DFT results

## gaseous SiCl3(OCH2CF3), name: trichloro(2,2,2-trifluoroethoxy)silane
ωB97M-V//ωB97X-D3(BJ) results
remark: not checked against measurements
ionization energy without geometry relaxation: 11.83 eV
adiabatic ionisation potential (AIP): 10.96 eV
EA_ad: 0.68 eV
VDE of the anion: 2.85 eV

## gaseous SiEt(NMe2), name: (dimethylamido)(ethyl)silicon
r²SCAN-D4//ωB97X-D3(BJ) results
remark: not checked against measurements
ionization energy without geometry relaxation: 7.57 eV
adiabatic ionisation potential (AIP): 7.19 eV

## fluorinated rutile TiO2(110), with 5.2 terminal F and 5.2 bridging F per nm², etch step *TiF2 + *O + HF(g) + HF(g) → *TiF2-F + *O-H + HF(g) (HF splitting its H-F bond over TiF2 and O, with a second HF as the proton's relay), at a site where one Ti atom starts bonded to O at 1.86, O at 1.90, O at 1.90, O at 2.02, F at 1.97, F at 1.97 Å, 1.15 nm² cell
transition-state theory on HSE06-D3(BJ)//r²SCAN+rVV10 results
remark: not checked against measurements; sensitive to the slab's thickness; the surface is metastable, as it has a lower form
log10 of the rate constant (s⁻¹) from the adsorbed state at 25 °C: -9.9
log10 of the rate constant (s⁻¹) from the adsorbed state at 250 °C: -1.3
log10 of the rate constant (s⁻¹) from the adsorbed state at 600 °C: 3.2

## α-cristobalite SiO2(101) slab terminated with F at an areal density of 4.9 nm⁻², etch step (*O)SiF3 + H(g) → *OH + SiF3(g) (H• breaking the last Si-O back bond, from the O side; once the site has reacted with 2 HF), 1.63 nm² slab model
r²SCAN+rVV10 results
E_HOMO − E_vac of the slab (after the step, any gaseous product desorbed): -9.03 eV
lowest unoccupied eigenvalue of the reacted slab, referenced to the vacuum level, with no gas-phase products present: -2.18 eV
dipole moment change Δμ_z per cell (z pointing out of the surface, after minus before the step, any volatile product removed): 0.07 e Å